With r2SCAN, we obtain for the nearest metal to an H on metal at an O vacancy holding two H (charge +2) in amorphous In-Zn oxide (In:Zn = 1:1) (remark: such values missed their lab check, which had only other elements; a learned potential made the glass; some sites include a lasting rearrangement of the glass) a size of the quadrupole coupling C_Q of ¹¹⁵In (mean over 4 sites where that is In) of 155 MHz, a size of the quadrupole coupling C_Q of ¹¹⁵In (lowest of 4 sites where that is In) of 104 MHz, a size of the quadrupole coupling C_Q of ¹¹⁵In (highest of 4 sites where that is In) of 193 MHz and a scatter (1σ) of the size of the quadrupole coupling C_Q of ¹¹⁵In (over 4 sites where that is In) of 45 MHz.
Calculations on a metal with a share of the trapped electrons at an O vacancy holding one H (charge -1; with two electrons trapped on metals) in amorphous mixed oxide of indium, gallium and zinc in the atomic proportions 2:3:1 with r2SCAN (remark: such values missed their lab check, which had only other elements; a learned potential made the glass; some sites may ionize in a larger cell; some sites aren't minima in HSE06; some sites include a lasting rearrangement of the glass; most sites are probably less stable than at charge +1) yield a size of the quadrupole coupling C_Q of ¹¹⁵In (mean over the 3 sites where it's bonded to 5 O) of 224 MHz.